Simulation summary

Within PBE+D3(BJ), MoSSe (P-3m1) (+4.5% uniaxial strain along [0001], other dimensions held) is found to have a lowest Γ-point phonon frequency excluding acoustic modes (imaginary reported as negative) of 22.45 cm^-1 and an average ε_∞ of 12.60.

WMo2VS8 (Pmm2) (-0.75% biaxial strain in the (100) plane) was studied in PBE+D3(BJ), where its a-axis length equals 3.156 angstrom, its b equals 11.77 angstrom, its cell parameter along the c axis equals 5.421 angstrom, its ρ equals 5.631 g cm⁻³, its average distance from each atom to its closest neighbor equals 2.373 angstrom and its minimum first-shell coordination distance d_min of S equals 2.342 angstrom.